Computed values

Formula, Space group, Case, Method, Remark, Isotropic ¹¹⁹Sn hyperfine coupling constant A_iso [MHz], Axial component b of the tin-119 hyperfine tensor (A∥ = A_iso + 2b) [MHz]
rutile SnO2, P42/mnm, "Cd on Sn's site, charge 0, spin 1, about D2h symmetry, nucleus: Sn with 6 O at 2.06 to 2.07 Å, 4.21 Å from the atom with the most spin, mean of 8 alike", r²SCAN on HSE06 geometries, the isotropic part lacks core polarization, 11.9, -0.22